Computed values

DD-r²SCAN + one-dimensional multiphonon theory with HSE06 coupling gives the (O_i + O_i) complex in β-silicon nitride (total magnetic moment 1 μB for q = -1 and 0 μB for q = -2) (remark: from an extrapolated curve; other routes probably dominate; such values missed their lab check badly, and real capture can be far faster) a direct nonradiative multiphonon hole capture cross section at room temperature, initial charge state -2 of 2.5e-17 cm². r²SCAN gives Ga replacing Si at a full screw dislocation in silicon carbide (#216) (Burgers vector 1/2⟨110⟩, line along ⟨110⟩, core structure: glide set, reconstructed with a double period, one defect per 12.3 Å of line) a d_min(Ga–X) in bulk, X = any neighboring atom, charge state -1 of 2.00 Å and a net charge on the gallium atom from Löwdin population analysis, for the bulk defect with total charge -1 of 0.53 e. r²SCAN+rVV10 gives a free-standing (101) slab of polar orthorhombic (Pca21) Hf0.5Zr0.5O2 with 8 cation layers (polar c axis, layer-by-layer Hf/Zr ordering, 1 adsorbed HF per face per 37 Å² surface unit cell) (remark: not checked against measurements; includes the effect of the field from its faces' net charge; it may have no barrier to the lower form; only metastable) a surface excess energy per unit area relative to the parent crystal and gaseous HF at 0 K, averaged over both sides of 0.906 J/m², an E − E_ref (ref.: bulk monoclinic P21/c with isolated HF at 0 K) of 298.7 meV per cation and a relative energy (vs. this slab's lowest-energy structure found) of 32 meV per cation. detailed balance with unit sticking on rev-vdW-DF2 predicts that the C2H6 adsorbate on a Sc/Si-terminated ScSi(010) slab (bulk axes c < a < b) (remark: this method missed its lab check on binding energies) has a desorption rate constant at 200 °C, log10(k/s⁻¹) of 11.0, a desorption rate constant at 300 °C, log10(k/s⁻¹) of 11.6 and a desorption rate constant at 400 °C, log10(k/s⁻¹) of 11.9. r²SCAN gives Si-site Mg at the coincidence heterointerface of CoSi2(111) (Si termination) with TaN(0001) (WC prototype, N termination) (ground-state solute site, one solute per 0.86 nm² of interface, lattice-matched at 7:12 surface cells with a 10.9° twist, TaN strained by -2.2% and -2.2%) (remark: an idealized interface, with no sites tried inside the TaN; a lower structure may exist; the clean interface may be only metastable) a distance from the Mg solute to the nearest N atom of 1.98 Å, a distance from the Mg solute to the nearest Co atom of 2.44 Å, a distance from the Mg solute to the nearest Si atom of 2.64 Å, a Bader partial charge of the Mg impurity atom of 1.67 e and a site volume of the Mg solute from Voronoi tessellation of 11.4 Å^3. r²SCAN predicts that an H atom (neighbours Ga at 1.53 Å (which has 3 O); nearest O at 2.16 and 2.76 Å) at an O vacancy with one H 3.9 Å away (charge -1; as H on metal; the missing O was bonded to 3 Ga; the metals nearest to the vacant site are Ga at 1.3 Å, Ga at 1.5 Å, Zn at 1.8 Å, Zn at 3.2 Å and Zn at 3.3 Å) in amorphous Ga-Zn oxide (Ga:Zn = 1:1) (remark: such values missed their lab check, which had only other elements; a learned potential made the glass; metals trap two of the electrons) has a ²H QCC (C_Q) of 0.079 MHz and an asymmetry ηQ of the quadrupole coupling tensor of 0.03. r²SCAN+rVV10//rev-vdW-DF2 predicts that Zn(C2H5)2 on I-precovered Mo(110) (5.3 I/nm²) (slab area 1.12 × 10⁻¹⁴ cm² per cell) (remark: the same calculation in rev-vdW-DF2 missed its lab check on clean surfaces; an adsorbed state may be short-lived; it may split as it lands) has an E_ads − E_ads(clean surface), positive if weaker of 0.83 eV. HSE06 gives the Ni_Mg defect in B1 magnesium oxide (charge -1, spin 1/2, about D2h symmetry, nucleus: Ni with 6 O at 2.15 to 2.26 Å, part of the defect and with the most spin) a Voronoi atomic spin population ρ of 0.949 electrons, a s-orbital spin population in the atom's PAW sphere of 0.007 electrons, a spin-up minus spin-down p occupation in the atom's PAW sphere of 0.001 electrons and an atomic d spin population ρd (PAW sphere) of 0.940 electrons. rev-vdW-DF2 gives the reaction cyclo[C(CH3)(SiI3)CHCHCHCH]* → cyclo[C(CH3)(SiI2)CHCHCHCH]* + I* on Si-terminated ZrSi2(021) (axes c < a < b) (remark: not checked against measurements) a reaction energy E_rxn, non-interacting separate adsorbates of -1.49 eV. PBEsol on HSE06 geometries gives the (Y_Zr + C_O) complex in baddeleyite (zirconia) (charge +2, spin 1/2, on the O site with 3 Zr at a mean 2.09 Å, about C1 symmetry, nucleus: C with 2 O at 1.37 to 1.40 Å, 2 Zr at 2.31 to 2.54 Å and 1 Y at 2.67 Å, part of the defect and with the most spin) an A_iso(¹³C) of 59.2 MHz, a dipolar part of the ¹³C hyperfine interaction, (A∥ − A_iso)/2 of 48.0 MHz and a Voronoi atomic spin population ρ of 0.455 electrons. r²SCAN+rVV10 gives one N2 molecule in glassy HfAl2O5 (at one cell's bottleneck, in a ring of 4 Al, 1 Hf and 5 O atoms, centred 1.92 Å from the nearest atom of the undisturbed glass, closest contact N to Hf 2.29 Å) (remark: not checked against measurements; a learned potential made the glass; for the intact gas, which may also react with the glass) an ETS − E_gas for permeation (TS: highest point of the easiest path through the glass, gas: free-gas reference state) of 4.20 eV and a ZPE correction to the activation energy of permeation of 0.08 eV. r²SCAN gives an O atom (bonded to 3 Ga; 3.02 Å from the defect) at interstitial H (charge -1; as H on metal; nearest metals Ga at 1.5 Å, In at 2.3 Å, Ga at 2.3 Å, Ga at 3.5 Å and Ga at 3.5 Å) in In-Ga-O in the amorphous phase (In:Ga at. ratio 1:5) (remark: not checked against measurements; a learned potential made the glass; usually not the lowest form at this charge; includes a lasting rearrangement of the glass; without the cell's charged background, about 0.2 eV higher per unit of positive charge; with the core hole its sign may differ) an O 1s XPS binding energy shift (initial-state approximation) referenced to the mean of all O sites in the defect-free film of 0.50 eV and a defect-induced initial-state shift in the O 1s binding energy of the same atom of -0.01 eV. r²SCAN+rVV10 gives the etch step (*Ge)2(*GeH)Ge(SH) + HF(g) → (*Ge)2(*GeH)GeF + H2S(g) (HF replacing SH) on (100) face of germanium in the 2×1 reconstruction, with each dimer passivated by one SH and one H and SH confined to one side of the row (at the Ge that loses its 2.27 Å bond, starting from S at 2.27 Å and Ge at 2.45, 2.46, 2.51 Å, 1.28 nm² surface cell) (remark: this method missed its lab check on barriers) an activation energy from the adsorbed state of 1.17 eV, an energy of the transition state with respect to the infinitely separated reactants of 0.66 eV and a backward barrier from the surface-bound products of 0.79 eV. r²SCAN+rVV10//rev-vdW-DF2 gives the reaction Ru(C6H6)(tmm)* → Ru(C6H6)* + tmm* on Ru(0001) precovered with 3.1 tmm per nm² (1.59 nm² cell, tmm: trimethylenemethane) (remark: the same calculation in rev-vdW-DF2 missed its lab check on clean surfaces' barriers; only an estimate, as no saddle converged) a forward activation barrier from the adsorbed reactant of 6.37 eV and an Ea,app (from the gas-phase reactant) of 5.73 eV. TASK on r²SCAN geometries gives heavily doped InSb (F-43m) with 1.56% substitution of Sb by Te ([Te] = 2.3×10²⁰ cm⁻³) (neutral dopants in a periodic supercell, lattice constants fixed at the undoped r2SCAN+rVV10 values, without SOC) (remark: the same calculation in HSE06 missed its lab check) a computed doped-minus-undoped band gap difference using the host-like band edges of -0.008 eV. r²SCAN ΔSCF on HSE06 geometries predicts that an added O atom (bonded to 2 Al at 1.81 to 1.82 Å and 1 Ga at 1.94 Å; 1.0 Å into the Al0.25Ga0.75N from the interface at the N face (000-1) of Al0.25Ga0.75N) at an N dangling bond (backed by two Al and one Ga) with O in place of the N (charge 0; 1.0 Å into the Al0.25Ga0.75N from the interface at the N face (000-1) of Al0.25Ga0.75N) in a stack of SiO2 on polar-face Al0.25Ga0.75N (remark: atoms' shifts narrowly missed their lab check; one small model of the interface; includes this model's interface dipole) has a ΔBE(O 1s) vs. the interior mean of defect-free amorphous SiO2 of -0.12 eV. r²SCAN+rVV10 predicts that zb Al0.75Sc0.25N with 2.08% anion substitution by As (0 GPa, Al36Sc12N47As quasirandom supercell, single configuration) has a V per cation of 23.00 Å^3. r²SCAN+rVV10 + transition-state theory with a kT/h prefactor predicts that an O3≡Si• dangling bond near the SiO2/Si(001) interface (3.1 Å into the amorphous SiO2 from interface 1, total charge 0, reaction: Si• + HF → Si-F + H) (remark: one path at one site in one model; the products have a lower arrangement; not checked against measurements) has a log10(k_reverse [s⁻¹]) at 125 °C, incl. ZPE of -8.9 and a log10(k_reverse [s⁻¹]) at 400 °C, incl. ZPE of 0.2. transition-state theory with Eckart tunneling on PBE0-D3(BJ)//ωB97X-D3(BJ) predicts that the gas-phase insertion pathway from GeH4 + SiF2 to GeH3SiHF2 (remark: the same calculation in ωB97M-V missed its lab check on rates; may be far slower at low pressure) has a log10 rate constant (cm3 molecule-1 s-1, 100 °C, high-P limit) of -28.3, a log10 rate constant (cm3 molecule-1 s-1, 200 °C, high-P limit) of -25.0, a log10 rate constant (cm3 molecule-1 s-1, 300 °C, high-P limit) of -22.8 and a log10 rate constant (cm3 molecule-1 s-1, 400 °C, high-P limit) of -21.2. HSE06 ΔSCF on r²SCAN+rVV10 geometries predicts that a surface Hf atom (bonded to 4 O, and to O of the adsorbate; 0.9 Å below the adsorbate-free surface's top heavy atom) beside reacted Si(OEt)4 (split into C6H15O3Si (on Hf and O) and C2H5O (on Hf)) on clean monoclinic HfO2(001) slab (coverage 0.95 × 10¹⁴ cm⁻²) (remark: its lab check passed, but had no case like this; the surface is metastable, as it has a lower form; other products may be lower; less sure for a transition metal in a compound) has a Hf 4f7/2 BE shift from the substrate signal of 0.23 eV. LAK on r²SCAN geometries gives a Zn atom (bonded to 4 O; 2.41 Å from the defect) at interstitial H (charge -1; as H on metal; nearest metals Zn at 1.6 Å, In at 1.9 Å, Zn at 2.4 Å, Zn at 3.1 Å and Zn at 3.4 Å) in In-Zn-O in the amorphous phase (In:Zn at. ratio 1:3) (remark: such values missed their lab check; a learned potential made the glass; usually not the lowest form at this charge; the sign means little, as η is near 1) a C_Q(⁶⁷Zn) of 30.6 MHz. PBE0-D3(BJ)//ωB97X-D3(BJ) predicts that the protolytic elimination of C2H6 from Ga(C2H5)I2 + HI to form GaI3 in the gas phase (remark: the same calculation in ωB97M-V missed its lab check on activation energies) has an activation enthalpy ΔH‡ at 298 K for the singlet pathway from isolated reactants of 29.9 kJ/mol. ωB97M-V/SMD//B3LYP-D4 gives the aqueous cleavage of the In-O bond of In(OH)F(H2O)-OIn(OH)2(H2O) (a cluster model of In2O3) by H2O2 (keeping its O-O bond) (3 further explicit waters, etchant at 1 mol/L, a path on which the metal first binds the new group) (remark: this method missed its lab check; the metal has fewer neighbors than in many solids, so may react far more easily than its film; the metal may hold too few waters; ωB97M-V's barriers on metals are below measured ones; forms with a further bridge, which can be much lower, were left out) a Δ‡G at 25 °C (greatest increase from the reactants or any preceding local minimum, counting those off the path) of 48.4 kJ/mol and a log10 of the per-bond transition state theory rate in s⁻¹ at 25 °C in 1 M etchant of 4.3. r²SCAN+rVV10 on rescaled r²SCAN geometries predicts that the F_i defect in tungsten disilicide (#139) (ground-state site, F source gas: F2) (remark: not checked against measurements) has a dissolution energy neglecting zero-point vibrations of 2.81 eV and an energy of dissolution (r2SCAN ZPVE included) of 2.86 eV.